Calculated properties

We ran hybrid DFT (HSE06) on alpha-ZrI2 in P2_1/m, no. 11 and found that its theoretical minimum vertical gap between the valence and conduction bands is 0.74 eV, its theoretical band gap including spin-orbit coupling is 0.65 eV and its theoretical minimum direct band gap with spin-orbit coupling is 0.74 eV. Experimentally, it has a band gap of 0.1 eV (α (β-MoTe2 type), approximate, electrical).